{"formula": "Cs2MnF2Cl4", "sg": "I4/mmm", "xc": "WC", "formation enthalpy [eV/atom]": -1.90}
{"formula": "CuAuSn8", "sg": "C222", "xc": "DFT (LDA)", "formation enthalpy [eV/atom]": -0.07}
{"formula": "NaClF2", "sg": "R-3m", "xc": "DFT-PBEsol", "formation enthalpy [eV/atom]": -1.65}
{"formula": "GaSb2BP4", "sg": "Pm", "xc": "DFT (r2SCAN)", "formation enthalpy [eV/atom]": -0.07}
{"formula": "LaTaO4", "sg": "I41/amd", "xc": "DFT-PBEsol", "formation enthalpy [eV/atom]": -3.23}
{"formula": "MgZn3Se3Te", "sg": "Cm", "xc": "LAK", "remark": "doubtful: it includes the strain energy of another functional's geometry", "formation enthalpy [eV/atom]": -0.92}
{"formula": "RbSnInCl6", "sg": "P312", "xc": "WC", "formation enthalpy [eV/atom]": -1.33}
{"formula": "TiPdS2", "sg": "P-6m2", "xc": "DFT-PBEsol", "formation enthalpy [eV/atom]": -0.95}
{"formula": "Ta4Pd5Pt", "sg": "Cmmm", "xc": "hybrid DFT (HSE06)", "formation enthalpy [eV/atom]": -0.48}
{"formula": "PdMn3B2", "sg": "Fmm2", "xc": "optB86b-vdW", "remark": "doubtful: it includes the strain energy of another functional's geometry", "formation enthalpy [eV/atom]": -0.09}
{"formula": "HfZr3Nb4N4", "sg": "I4mm", "xc": "DFT-PBEsol", "formation enthalpy [eV/atom]": -1.24}
{"formula": "BaSr3H4N4", "sg": "Imm2", "xc": "r²SCAN+D4", "formation enthalpy [eV/atom]": -0.82}
{"formula": "Cs2PbClBr5", "sg": "I4mm", "xc": "r²SCAN+rVV10", "formation enthalpy [eV/atom]": -1.55}
{"formula": "Ba2Lu2Ag2SeS5", "sg": "Cm", "xc": "DFT-PBEsol", "formation enthalpy [eV/atom]": -1.61}
{"formula": "Li3N", "sg": "Pm-3m", "experiment": "Li3N (hexagonal, P6/mmm): formation enthalpy -164.8 kJ/mol (298 K)", "xc": "DFT (r2SCAN)", "formation enthalpy [eV/atom]": -0.44}
{"formula": "AgHg2BSe2S2", "sg": "Pmn21", "xc": "SevenNet-l3i5 (machine-learned potential)", "formation enthalpy [eV/atom]": -0.18}